When O adatom on a bare Co(0001) slab (θ = 1.19 nm⁻²) is calculated with vdW-DF2, the shortest bond length between an O atom of the adsorbate and an Co atom of the surface is 1.89 angstrom.